[PBE0@PBE] monoclinic NaAuO2 (sodium aurate) (P2_1/m, monoclinic), Li at the Na position, 1 in 8: calculated largest energy gap near the Fermi level = 3.582 eV, calculated ε(lowest unoccupied) − ε(highest occupied) = 3.582 eV
[r²SCAN+D3(BJ)] 1T-titanium(IV) sulfide (P-3m1, trigonal), As at the Ti position, 1 in 9: calculated largest energy gap near the Fermi level = 0.379 eV, calculated ε(lowest unoccupied) − ε(highest occupied) = 0.000 eV; vs expt.: undoped TiS2 (C6 (CdI2 type), P-3m1): optical gap 0.7 eV (298 K, near-stoichiometric, slightly Ti-rich)
[HSE06] baryte (barium sulfate): calculated largest energy gap near the Fermi level = 8.064 eV, calculated ε(lowest unoccupied) − ε(highest occupied) = 8.064 eV
[PBEsol] monoclinic Ti3SnO8 (P2, monoclinic), S at the O position (site 2 of 4), 1 in 16: calculated largest energy gap near the Fermi level = 1.384 eV, calculated ε(lowest unoccupied) − ε(highest occupied) = 1.384 eV